First-principles data

Crystal, Method, Oxygen coverage θO [ML]
O/Ru(0001) after exposure to 1000 L of O₂ at 250 K, kinetic Monte Carlo on the mean of r²SCAN and BEEF-vdW, 0.79